[HSE06] AlCu2Rh in P4mm: density of states N(E) averaged over approximately EF ± 0.2 eV = 0.258 states/eV per atom, average band velocity magnitude at EF = 7.103 10⁵ m/s
[r2SCAN] Pb5Sn3O12 in P1, +1% equibiaxial strain in (001): volume = 15.1 Å³ per atom
[SevenNet-l3i5+D3(BJ) (machine-learned potential)] NaGeSb in R3m (remark: doubtful: it relaxed to a cell whose proportions differ from the given one's by over 8%): bulk elastic modulus = 25 GPa
[HSE06] Cu2InAlTe2Se2 in P1: calculated VBM–CBM gap = 1.47 eV
[HSE06] Ti2SiGe3 in Amm2, cell parameters taken from Mo2SiGe3: calculated VBM–CBM gap = 0.00 eV
[LDA] Sr2KNSe in P4/mmm: calculated VBM–CBM gap = 0.00 eV
[HSE06] NaCsC2 in Pmmn: calculated VBM–CBM gap = 4.68 eV
[r2SCAN] SnPbS2 in R-3m, +1% equibiaxial strain in (0001): frequency of the lowest Γ-point optical mode (negative values denote imaginary frequencies) = -66.16 cm⁻¹